Simulation summary

formula  space group  case  method  remark  result
AgRhSe2  R-3m, No. 166  free holes  HSE06 + SOC  -  thermopower at 900 K for a doping level of 1e+18 cm⁻³ -279 uV/K; thermopower at 900 K for a doping level of 1e+19 cm⁻³ 342 uV/K; thermopower at 900 K for a doping level of 1e+20 cm⁻³ 281 uV/K; thermopower at 900 K for a doping level of 1e+21 cm⁻³ 126 uV/K
Ag2MgSiS4  I-4, No. 82  n-type conduction  r2SCAN + SOC  -  thermopower at 900 K for a doping level of 1e+18 cm⁻³ -464 uV/K; thermopower at 900 K for a doping level of 1e+19 cm⁻³ -270 uV/K; thermopower at 900 K for a doping level of 1e+20 cm⁻³ -108 uV/K
BiGa2OF7  Imm2, No. 44  free holes  r2SCAN + SOC  -  thermopower at 900 K for a doping level of 1e+18 cm⁻³ 811 uV/K; thermopower at 900 K for a doping level of 1e+19 cm⁻³ 613 uV/K; thermopower at 900 K for a doping level of 1e+20 cm⁻³ 414 uV/K; thermopower at 900 K for a doping level of 1e+21 cm⁻³ 211 uV/K
Ca2P2S6  P21/c, No. 14  free holes  HSE06 + SOC  -  thermopower at 900 K for a doping level of 1e+18 cm⁻³ 792 uV/K; thermopower at 900 K for a doping level of 1e+19 cm⁻³ 593 uV/K; thermopower at 900 K for a doping level of 1e+20 cm⁻³ 395 uV/K; thermopower at 900 K for a doping level of 1e+21 cm⁻³ 196 uV/K
thallium(I) dihydrogen phosphite (TlH2PO3)  Pna21, No. 33  free holes  HSE06 + SOC  -  thermopower at 900 K for a doping level of 1e+18 cm⁻³ 748 uV/K; thermopower at 900 K for a doping level of 1e+19 cm⁻³ 549 uV/K; thermopower at 900 K for a doping level of 1e+20 cm⁻³ 351 uV/K; thermopower at 900 K for a doping level of 1e+21 cm⁻³ 151 uV/K
K2Cd2O3  P21/c, No. 14  n-type conduction  r2SCAN + SOC  -  thermopower at 900 K for a doping level of 1e+18 cm⁻³ -463 uV/K; thermopower at 900 K for a doping level of 1e+19 cm⁻³ -272 uV/K; thermopower at 900 K for a doping level of 1e+20 cm⁻³ -111 uV/K
Ca2Sb2S5  P21/c, No. 14  n-type conduction  HSE06 + SOC  -  thermopower at 900 K for a doping level of 1e+18 cm⁻³ -626 uV/K; thermopower at 900 K for a doping level of 1e+19 cm⁻³ -428 uV/K; thermopower at 900 K for a doping level of 1e+20 cm⁻³ -228 uV/K; thermopower at 900 K for a doping level of 1e+21 cm⁻³ -50 uV/K
Bi10Mo3O24  C2, No. 5  n-type conduction  r2SCAN + SOC  -  thermopower at 900 K for a doping level of 1e+18 cm⁻³ -745 uV/K; thermopower at 900 K for a doping level of 1e+19 cm⁻³ -546 uV/K; thermopower at 900 K for a doping level of 1e+20 cm⁻³ -348 uV/K; thermopower at 900 K for a doping level of 1e+21 cm⁻³ -148 uV/K
SrTeO3·H2O  P21/c, No. 14  free holes  HSE06 + SOC  The holes are so heavy that they may hop rather than move in bands, which the calculation assumes  thermopower at 900 K for a doping level of 1e+18 cm⁻³ 794 uV/K; thermopower at 900 K for a doping level of 1e+19 cm⁻³ 596 uV/K; thermopower at 900 K for a doping level of 1e+20 cm⁻³ 397 uV/K; thermopower at 900 K for a doping level of 1e+21 cm⁻³ 201 uV/K
tetragonal silicon(IV) sulfide  -  free holes  r2SCAN + SOC  -  thermopower at 900 K for a doping level of 1e+18 cm⁻³ 816 uV/K; thermopower at 900 K for a doping level of 1e+19 cm⁻³ 618 uV/K; thermopower at 900 K for a doping level of 1e+20 cm⁻³ 420 uV/K; thermopower at 900 K for a doping level of 1e+21 cm⁻³ 231 uV/K
DyMgIn  P-62m, No. 189  free holes  hybrid DFT (HSE06)  -  thermopower at 900 K for a doping level of 1e+18 cm⁻³ -26 uV/K; thermopower at 900 K for a doping level of 1e+19 cm⁻³ -26 uV/K; thermopower at 900 K for a doping level of 1e+20 cm⁻³ -24 uV/K; thermopower at 900 K for a doping level of 1e+21 cm⁻³ 28 uV/K
Y2Hf2O5Se2  I4/mmm, No. 139  free holes  r2SCAN + SOC  -  thermopower at 900 K for a doping level of 1e+18 cm⁻³ 589 uV/K; thermopower at 900 K for a doping level of 1e+19 cm⁻³ 392 uV/K; thermopower at 900 K for a doping level of 1e+20 cm⁻³ 202 uV/K; thermopower at 900 K for a doping level of 1e+21 cm⁻³ 91 uV/K
DyCuSn  P63/mmc  electrons  r2SCAN + SOC  The undoped crystal's own electrons and holes change the coefficient by 10 μV/K or more up to 10²¹ per cm³ at 300 K, up to 10²¹ at 600 K and up to 10²¹ at 900 K, and the second set's often at heavier doping and lower temperature too. Those values hang on the overlap, and on giving electrons and holes the same relaxation time. r2SCAN can close a real gap. In the DFT code and without spin-orbit coupling, HSE06 gives these bands no gap  thermopower at 900 K for a doping level of 1e+18 cm⁻³ -11 uV/K; thermopower at 900 K for a doping level of 1e+19 cm⁻³ -11 uV/K; thermopower at 900 K for a doping level of 1e+20 cm⁻³ -11 uV/K; thermopower at 900 K for a doping level of 1e+21 cm⁻³ -13 uV/K
Mg4Te3S  Pmn21, No. 31  free holes  HSE06 + SOC  -  thermopower at 900 K for a doping level of 1e+18 cm⁻³ 733 uV/K; thermopower at 900 K for a doping level of 1e+19 cm⁻³ 535 uV/K; thermopower at 900 K for a doping level of 1e+20 cm⁻³ 338 uV/K; thermopower at 900 K for a doping level of 1e+21 cm⁻³ 149 uV/K
tetragonal BIT  -  n-type conduction  r2SCAN + SOC  -  thermopower at 900 K for a doping level of 1e+18 cm⁻³ -595 uV/K; thermopower at 900 K for a doping level of 1e+19 cm⁻³ -398 uV/K; thermopower at 900 K for a doping level of 1e+20 cm⁻³ -218 uV/K; thermopower at 900 K for a doping level of 1e+21 cm⁻³ -115 uV/K
YCu2ScTe4  P2/m  holes  HSE06 + SOC  -  thermopower at 900 K for a doping level of 1e+18 cm⁻³ 191 uV/K; thermopower at 900 K for a doping level of 1e+19 cm⁻³ 328 uV/K; thermopower at 900 K for a doping level of 1e+20 cm⁻³ 174 uV/K